Calculated properties

compound  space group  system  method  remark  result
barium titanium oxide (Ba<sub>3</sub>Ti<sub>2</sub>O<sub>7</sub>)  Fmm2, #42  at 5 GPa  rVV10  -  calculated band gap 1.96 eV
strontium lanthanum nitride (SrLaN<sub>4</sub>)  C2, #5  -  DFT (LDA)  -  density of states within about 0.2 eV of the Fermi level 0.513 states/eV per atom
Pd2Cd5Au  Cmmm  -  DFT-PBEsol  -  formation energy -0.26 eV per atom
Ba<sub>4</sub>SeS<sub>2</sub>Te  Pmmm, #47  -  DFT-PBEsol  -  mean electronic relative permittivity 5.481; long-wavelength refractive index (mean over directions) 2.341
RbSi<sub>2</sub>N<sub>2</sub>I<sub>3</sub>  Pmmn, #59  -  DFT-PBEsol  -  density 4.701 g/cm³; mean distance to the nearest neighbour 2.282 Å; lattice constant a 6.338 Å; lattice constant b 19.16 Å; lattice constant c 3.201 Å; mean distance from the Si site to its first shell of neighbours 1.712 Å
CsK2Sb  Fm-3m  -  DFT (LDA)  -  volume 36.2 Å³ per atom
Ti3Se5Te  P3m1  -  r²SCAN+D3(BJ)  -  formation energy -1.22 eV per atom
CuAl<sub>3</sub>As<sub>2</sub>Se<sub>2</sub>  P-4m2, #115  -  MS2  doubtful: it includes the strain energy of another functional's geometry  formation energy -0.61 eV per atom
MgCdPbZnSe<sub>4</sub>  I-4, #82  uniaxial strain ε = +2% along [110]  DFT-r2SCAN  -  volume 28.7 Å³ per atom
cesium indium niobium telluride (CsIn<sub>2</sub>NbTe<sub>4</sub>)  I-42m, #121  -  DFT-PBEsol  -  formation energy -0.37 eV per atom
Y<sub>3</sub>ScC<sub>2</sub>S<sub>2</sub>  P3m1, #156  -  DFT (LDA)  doubtful: it includes the strain energy of another functional's geometry  formation energy -1.39 eV per atom
copper thallium iodide (CuTlI<sub>4</sub>)  I-4, #82  -  PET-OMat-S+D3(BJ) (machine-learned potential)  -  volume 36.8 Å³ per atom
GaBr2I  C2/m  -  HSE06+D3  -  calculated smallest direct gap 3.952 eV
KCsLi2S2  P4mm  -  DFT-PBEsol  -  calculated band gap 2.66 eV
NbSi2C3  Imm2  -  DFT-PBEsol  -  calculated band gap 0.00 eV
aluminum telluride (AlTe)  P6<sub>3</sub>/mmc, #194  -  HSE06+D3(BJ)  doubtful: it includes the strain energy of another functional's geometry  energy relative to the R3m structure 309.8 meV/atom
HgZnSSe  R3m, #160  -  Stillinger-Weber (force field)  -  bulk modulus 71 GPa
BaCaIn₂AsP  C2/m  -  MACE-MPA-0 (machine-learned potential)  without LO-TO splitting  highest zone-center phonon frequency 232 cm⁻¹
GaIn<sub>3</sub>Sb<sub>3</sub>As  Pmm2, #25  -  PET-MAD-S 1.6 (machine-learned potential)  -  lowest optical phonon at the zone centre (negative if imaginary) 44.22 cm⁻¹
yttrium bismuth oxide (Y<sub>6</sub>BiO<sub>12</sub>)  R-3, #148  -  DFT-r2SCAN  -  formation energy -3.25 eV per atom
cesium rubidium thallium bromide (Cs<sub>2</sub>Rb<sub>2</sub>TlBr<sub>5</sub>)  C2, #5  -  DFT (LDA)  doubtful  mean electron effective mass 0.59 electron masses
Rh2InSn3  Fmm2  -  PET-OMat-S (machine-learned potential)  without LO-TO splitting  highest zone-center phonon frequency 216 cm⁻¹
CaS3  Aea2  on the lattice of SrS3  DFT-HSE06  -  calculated smallest direct gap 2.093 eV
B<sub>7</sub>P<sub>2</sub>Bi<sub>3</sub>Sb<sub>2</sub>  R3m, #160  at 7.5 GPa  DFT-HSE06  -  volume 16.0 Å³ per atom
calcium gold silver silicide (CaAuAgSi<sub>2</sub>)  F222, #22  -  vdW-DF2  -  volume 21.0 Å³ per atom
AsSeCl  P3m1  at 3 GPa  PET-MAD-S 1.6+D3(BJ) (machine-learned potential)  -  volume 21.9 Å³ per atom
intermetallic Zr<sub>8</sub>Pt<sub>2</sub>CuNi  I4/mmm, #139  -  EAM (force field)  -  transverse speed of sound in a polycrystal 1.965 km/s; elastic Debye temperature 244.5 K
lead mercury zinc sulfide (PbHg<sub>2</sub>ZnS<sub>4</sub>)  Pmm2, #25  -  TASK  -  mean electron effective mass 0.28 electron masses
indium aluminum nitride (InAl<sub>4</sub>N<sub>5</sub>)  Imm2, #44  -  DFT-PBEsol  without LO-TO splitting  highest zone-center phonon frequency 768 cm⁻¹
intermetallic TaWPt<sub>6</sub>  P-6m2, #187  -  DFT-PBEsol  -  elastic constant C33 484.3 GPa; elastic constant C44 91.17 GPa; Poisson's ratio (Hill average) 0.327; longitudinal speed of sound in a polycrystal 4.682 km/s; transverse speed of sound in a polycrystal 2.374 km/s; elastic Debye temperature 319.6 K
Ga3P2Sb  Cm  -  PET-OMAD-S (machine-learned potential)  -  volume 22.6 Å³ per atom
intermetallic ScTiNi<sub>4</sub>  F-43m, #216  -  DFT-r2SCAN  -  volume 12.8 Å³ per atom